First-principles data

When a neutral Si atom on C's site in unterminated diamond(001) surface in its 2×1 reconstruction (1.01 nm² simulation cell) is calculated with r2SCAN+rVV10 (remark: this method missed its lab check; its electronic state is in doubt), the third-layer segregation energy between the dimer rows, referenced to the ninth layer, negative if favourable is -2.11 eV. We ran HSE06-D3(BJ)//r2SCAN+rVV10 on a neutral In atom on Si's site in clean Si(001)-2×1, with its top layer of As (2.36 nm² cell) (remark: r2SCAN+rVV10 missed its lab check; its electronic state is in doubt) and found that its third-layer segregation energy between the dimer rows, referenced to the ninth layer, negative if favourable is -0.54 eV and its segregation energy from the ninth to the fourth atomic layer (between the dimer rows), negative if favourable is -0.30 eV.